## Lu2BiO2 (I4/mmm, #139)
r²SCAN results
density: 10.33 g/cm³
energy above competing phases: -49 meV/atom
cohesive energy: 6.19 eV/atom
states at Fermi level: 0.11 per eV per atom

## NaTiF4 (P2_1/c, #14)
r²SCAN+U results
density: 3.06 g/cm³
energy above competing phases: -24 meV/atom

## MoGaGe (P3_212, #153)
r²SCAN results
density: 8.78 g/cm³
energy above competing phases: 17 meV/atom
cohesive energy: 4.26 eV/atom
states at Fermi level: 0.62 per eV per atom

## Li2Ni2TeO6 (Cm)
r²SCAN+U results
density: 4.86 g/cm³
energy above competing phases: 30 meV/atom

## Cs2LiLaBi2 (Ibam), no spin
r²SCAN results
density: 5.13 g/cm³
cohesive energy: 2.68 eV/atom

## CoMnO4 (C2/c, #15)
r²SCAN+U results
density: 4.66 g/cm³
energy above competing phases: 152 meV/atom

## CuNi2F6 (P4_2/mnm, #136)
r²SCAN results
density: 4.93 g/cm³
energy above competing phases: 17 meV/atom
cohesive energy: 4.15 eV/atom

## GdO(OH) (P6_3mc, #186)
r²SCAN+rVV10 results
density: 7.17 g/cm³
energy above competing phases: 160 meV/atom
cohesive energy: 5.75 eV/atom